DFT results

[PBE0-D3(BJ)//ωB97X-D3(BJ)] the gas-phase dissociation GeH3(SH) → GeH2(SH) + H (remark: not checked against measurements): ΔE_diss(0 K) = 3.29 eV
[r2SCAN+rVV10] amorphous HfO2 with 6.7 OH per nm², reaction O-H* + HfI4 → O-HfI3* + HI at a full inhibitor layer of (dimethylamino)trimethylsilane (bound by SiMe3(NMe2) + H* → SiC3H9* + C2H7N; 2.5 per nm²), less one molecule per cell,, 1.19 nm² cell (remark: not checked against measurements; a higher saddle may lie on the way; a lower path may exist; one patch of a glass that a learned potential made; the top may be a constrained point on the way into the layer): apparent barrier (transition state vs. separated reactants) = -0.59 eV, transition-state energy difference between the inhibited and uninhibited surfaces (inhibited − uninhibited, each at its best site) = 1.55 eV
[r2SCAN+rVV10//rev-vdW-DF2] CH3Cl* on ScSi(010) (Sc/Si termination, cell with c < a < b) (remark: the same calculation in rev-vdW-DF2 missed its lab check; the program warned about an electronic state): E_ads (negative if bound) = -0.66 eV, formation energy taking CH4(g), HCl(g) and H2(g) as reference states = 0.28 eV
[B2GP-PLYP-D3(BJ)//ωB97X-D3(BJ)] gaseous O2, name: oxygen (remark: not checked against measurements): vertical ionization energy = 12.38 eV, VDE of the anion = 0.67 eV
[r2SCAN+rVV10] clean (111) surface of platinum, etch step CH3F(g) → CH3 (on 1 Pt) + F (on 1 Pt) (CH3F breaking its C-F bond), surface area of 1.07 nm² per cell (remark: not checked against measurements; its electronic state is in doubt): forward activation barrier starting from the adsorbed reactant = 1.80 eV, energy of the transition state relative to the isolated reactants = 1.49 eV, reverse reaction barrier = 1.93 eV, overall barrier (largest rise from any state to a later one) = 1.80 eV
[PBEsol on HSE06 geometries] Si2N2O (space group Cmc21), vacancy of O next to a vacancy of Si, charge -1, spin 1/2, about C1 symmetry, nucleus: N with 2 Si at 1.69 Å, with the most spin: ¹⁴N isotropic hyperfine coupling constant = 38.1 MHz, axial part b of the ¹⁴N hyperfine interaction (A∥ = a_iso + 2b) = 28.8 MHz, C_Q(¹⁴N) = 3.79 MHz, atomic spin population (Voronoi partitioning) = 0.621 electrons
[r²SCAN] interstitial O solute at the asymmetric 52.2° Σ75 (3 -4 0)/(2 -11 10) boundary in fcc Cu, rank 69 among 96 sites, lowest MLIP energy first, solute density 1.04 nm⁻² (remark: it moved off that site as it relaxed): minimum O–Cu separation = 1.95 Å, Bader charge q_B of the O impurity = -1.13 e, Voronoi polyhedron volume of the O impurity = 8.7 Å³
[LAK on r2SCAN geometries] amorphous In-Zn oxide (In:Zn = 5:1), O atom (bonded to 4 In; 3.13 Å from the defect) at an O vacancy holding one H (charge +1; as H on metal; the missing O was bonded to 4 In and 1 Zn; nearest metals Zn at 1.9 Å, In at 2.4 Å, In at 2.6 Å, In at 2.8 Å and In at 2.8 Å) (remark: such values missed their lab check; a learned potential made the glass): C_Q(¹⁷O) = 1.10 MHz
[HSE06 (relaxed in HSE06)] (O2)_i in a-Ga2O3, site: beside a void, form at q = 0: triplet O2, metal bonds: none on either O (remark: a learned potential made the glass; not checked against measurements, and a related check on crystals missed; one site in one model): effective correlation energy U = -1.52 eV
[HSE] unsaturated bond on a Si atom bonded to three C atoms, close to the interface of SiO2 on 4H-SiC(1-100), 0.3 Å into the 4H-SiC from interface 2, total charge 0, reaction: Si• + H2 → Si-H + H (remark: one path at one site in one model; the end is hardly a minimum; this method missed its lab check): E_a,rev = 0.01 eV, total-energy change from initial to final state = 0.73 eV
[r2SCAN on r2SCAN+rVV10 geometries] amorphous SiOCN with 11% H (modelled as Si40O40N18C10H14), reaction Si-N + HF → Si-F + H-N of one molecule with one Si-N bond, at one 1.73 Å bond picked for a low transition state, with the attacked Si bonded to 3 O and 1 N, and the leaving N to 1 H and 2 Si at angles of 116° and 116° to the bond (remark: barely checked against measurements; the glass is a bond-switching model; probably about 0.2 eV too low, to judge by coupled cluster on molecules; the highest of 2 saddles): transition-state energy relative to the gas-phase molecule and pristine glass = 0.01 eV, energy barrier relative to the most stable pre-reaction complex at the bond = 0.71 eV
[harmonic transition-state theory on rev-vdW-DF2] step from cyclo[CH(O)CHCHCHCHCH]* and O* (initial state) to cyclo[CCHCH(O)CHCHCH]* and OH* (final state) on the Ir(111) facet (remark: this method missed its lab check on barriers): log₁₀(k_1/s⁻¹), forward step, per site with θ = 1 for each adsorbed reactant, T = 200 °C = -3.5, log₁₀(k_1/s⁻¹), forward step, per site with θ = 1 for each adsorbed reactant, T = 300 °C = -0.5, log₁₀(k_1/s⁻¹), forward step, per site with θ = 1 for each adsorbed reactant, T = 400 °C = 1.6, log10 of the backward rate constant in site⁻¹ s⁻¹ at 300 °C and unit coverages = 5.6
[DD-r2SCAN] BN (space group F-43m, cubic), Fe dopant on a B site (Fe_{B}), lowest-energy configuration for each charge state (remark: not checked against measurements): relaxation volume ΔV_rel of the 0 charge state = 10.3 Å³, slope of the defect formation energy versus biaxial strain in the (001) plane (tensile positive) for charge state 0 = -413 meV/%, strain coefficient of the formation energy for uniaxial stress along [110], tension positive, charge state q = 0 = -208 meV/%
[a collision-limit estimate on CCSD(T)//PBE0-D3(BJ)] gas-phase reaction ZrMe(OMe)3 → ZrMe(OMe)2 + OMe (remark: not checked against measurements): common logarithm of an upper bound on the high-pressure-limit rate constant in s⁻¹ at 200 °C = -35.6, common logarithm of an upper bound on the high-pressure-limit rate constant in s⁻¹ at 300 °C = -25.9, common logarithm of an upper bound on the high-pressure-limit rate constant in s⁻¹ at 400 °C = -19.2
[HSE06//r2SCAN+rVV10] hydroxylated monoclinic ZrO2(-111), with 4.5 bridging OH per nm², after adsorbing 3.0 HF per nm², reaction HF(g) → HF(surface, split or whole), 1.33 nm² cell (remark: not checked against measurements; a rebuilt layer, which a real surface needn't reach): integral reaction energy at this coverage, averaged from zero coverage = -1.62 eV, mean energy change of the reaction on going from 1.5 nm⁻² to this coverage = -1.59 eV
[harmonic transition-state theory on optB88-vdW//rev-vdW-DF2] reaction W(N(CH3)2)* → W(CH3NCH2)* + H* on Si-terminated tetragonal WSi2(112) (remark: the same calculation in rev-vdW-DF2 missed its lab check on barriers; the barrier may be too low, as DFT didn't follow the whole path): log10 of the rate constant of the forward reaction in s⁻¹ at 200 °C = 3.7, log10 of the rate constant of the forward reaction in s⁻¹ at 300 °C = 5.3, log10 of the rate constant of the forward reaction in s⁻¹ at 400 °C = 6.4, log10 of the backward rate constant in site⁻¹ s⁻¹ at 300 °C and unit coverages = 4.5
[r2SCAN+rVV10] a rearranged form of amorphous Si3N4 with NH2 and NH, after replacing 2.6 NH2 per nm² by Cl, 1.16 nm² cell (remark: one patch of a glass that a learned potential made): average Bader charge on added Cl atoms coordinated to 1 Si = -0.79 e, d_Cl-Si (avg.), added Cl bound to 1 Si = 2.074 Å
[ωB97M-V//ωB97X-D3(BJ)] gas-phase ion-pair dissociation e⁻ + SiOCl2 → SiOCl⁺ + Cl⁻ + e⁻ (remark: not checked against measurements): E_th (thermochemical, 0 K) = 10.03 eV
[ωB97X-D3(BJ)] gaseous PbMe, name: methyllead: d(Pb–C) = 2.267 Å
[harmonic transition-state theory on rev-vdW-DF2] elementary step AlH(CH3)2F* + IrF5* → Ir(CH3)F5* + AlH(CH3)F* on Al/Ir-terminated IrAl(110) (remark: this method missed its lab check on barriers; a bond is so stretched that an adsorbate may be little more than its pieces; the barrier may be far too high, as the path may not begin at the reactant's lowest pose; only an estimate, as no saddle converged): log₁₀(k_1/s⁻¹), forward step, per site with θ = 1 for each adsorbed reactant, T = 200 °C = -5.9, log₁₀(k_1/s⁻¹), forward step, per site with θ = 1 for each adsorbed reactant, T = 300 °C = -2.4, log₁₀(k_1/s⁻¹), forward step, per site with θ = 1 for each adsorbed reactant, T = 400 °C = 0.1, log10 of the backward rate constant in site⁻¹ s⁻¹ at 300 °C and unit coverages = 4.2
[a collision-limit estimate on PBE0-D3(BJ)] gas-phase reaction MnI3 → MnI2 + I (remark: not checked against measurements): common logarithm of an upper bound on the high-pressure-limit rate constant in s⁻¹ at 200 °C = 5.0, common logarithm of an upper bound on the high-pressure-limit rate constant in s⁻¹ at 300 °C = 6.7, common logarithm of an upper bound on the high-pressure-limit rate constant in s⁻¹ at 400 °C = 8.0
[BEEF-vdW on rescaled rev-vdW-DF2 geometries] Si_Co in CoAl(110) (Al/Co-terminated, site depth 4.1 Å) (remark: the same calculation in rev-vdW-DF2 missed its lab check on pure metals): substitution energy ΔE_sub (Si source: solid Si, Co sink: bulk ferromagnetic Co) = 2.15 eV
[ωB97M-V/SMD//B3LYP-D4] the aqueous cleavage of the Si-Si bond of Si(OSiH3)(SiH3)(OH)-SiH3 (a cluster model of silicon with oxygen) by OH⁻, 3 further explicit waters, etchant at 1 mol/L, associative path (remark: this method missed its lab check): Gibbs free energy of the product complex relative to the separated reactants at 25 °C = -128.8 kJ mol⁻¹
[r2SCAN ΔSCF on r2SCAN+rVV10 geometries] bare amorphous InGaZnO4, C atom (bonded to 3 H and Ga, and to Zn of the surface) of intact adsorbed GaMe3, coverage 0.86 per nm² (remark: not checked against measurements; one small patch, and a learned potential made the glass; at best metastable, as a reacted form is lower): C 1s XPS chemical shift vs. gas-phase Ga(CH3)3 (C bonded to 3 H and Ga) = 0.00 eV, initial-state part of the C 1s shift (relative to C bonded to 3 H and Ga in gaseous GaMe3) = 1.53 eV, final-state (screening) part of the C 1s shift (relative to C bonded to 3 H and Ga in gaseous GaMe3) = -1.53 eV
[RPBE on r2SCAN geometries] Ir interstitial in a-TiB2, optimized from starting points in the largest free-volume pockets, avg. over sites (remark: not checked against measurements; a learned potential made the glass; the glass settled further at some sites): formation energy in the Ir-rich limit (bulk Ir reference) = -1.01 eV
[ωB97M-V//ωB97X-D3(BJ)] loss of SiH3O from gas-phase HfCl3(OSiH3)⁺ to form HfCl3⁺ (remark: not checked against measurements): E_diss at 0 K = 2.99 eV
[r2SCAN-D4//ωB97X-D3(BJ)] the gas-phase dissociative electron attachment e⁻ + CHF=CF → C2HF + F⁻, parent molecule: 1,2-difluorovinyl radical (remark: not checked against measurements): E_th (thermochemical, 0 K) = -0.57 eV
[LDA] Pca2₁ Hf0.5Zr0.5O2 with 3.12% Ca on cation sites, compensated by vacancies on 1.56% of O sites, uniform switching with polar-spacer interchange, (001) film, ε_biax = -2%, one quasirandom Zr16Hf15CaO63 cell (remark: the same calculation in r2SCAN+rVV10 missed its lab check; real films switch at far lower fields): E_c (intrinsic, max. path slope, forward) = 9.1 MV/cm, homogeneous-switching coercive field from the path's steepest slope, backward = 8.8 MV/cm
[r2SCAN+rVV10] otherwise H-covered Ge(111), reaction CH3* + H* → CH4(g) (recombinative desorption) at two neighbouring top atoms (Ge-CH3 and Ge-H), 1.25 nm² cell: TS distance between the C and H atoms that become bonded = 1.44 Å, TS bond length of the Ge–C bond that is cleaved = 2.24 Å, TS bond length of the Ge–H bond that is cleaved = 1.91 Å, minimum possible magnitude of the imaginary frequency at the saddle point = 1318 cm⁻¹
[rev-vdW-DF2] ruthenium phosphide (RuP3) (space group P-1, triclinic) (remark: not checked against measurements): formation energy per atom (from solid Ru and black phosphorus) = -0.54 eV/atom
[r2SCAN ΔSCF] 4H-SiC (space group P63mc, hexagonal), Cl-O pair (Cl_{C}–O_{i}), 4H polytype, charge +1, on the C site with 4 Si at 1.89 Å, atom: O with 2 Si at 1.64 Å, part of the defect (remark: such values missed their lab check): ΔE_B(O 1s) relative to O_C (q = +2) = -3.30 eV, O 1s initial-state CLS vs. O_C (q = +2) = -4.02 eV, O 1s XPS shift due to final-state effects (referenced to oxygen substituting for carbon in the +2 charge state) = 0.72 eV
[RPBE ΔSCF on r2SCAN+rVV10 geometries] CoSi2(111) (bare, Si-Co-Si termination), S atom (bonded to H and C, and to Co of the surface) of intact adsorbed MeSH, adsorbed at a surface density of 0.91 × 10¹⁴ per cm² (remark: its lab check passed, but had no case like this): sulfur 2p3/2 electron binding energy below the Fermi level after calibration against a single experimental peak = 163.68 eV